| formula | space group | system | theory | nearest-neighbour Bi–S distance, charge state +1 [Å] | off-center distance of the Bi dopant, charge state +1 [Å] | nearest-neighbour Bi–Sb distance, charge state -1 [Å] | off-center distance of the Bi dopant, charge state -1 [Å] |
|---|---|---|---|---|---|---|---|
| stibnite antimony(III) sulfide | Pnma | Bi substituting for S (Bi_S), 4c site, 3-fold coordinated by antimony, average site–Sb distance 2.75 Å | r²SCAN+rVV10 | 2.63 | 0.70 | 2.90 | 0.28 |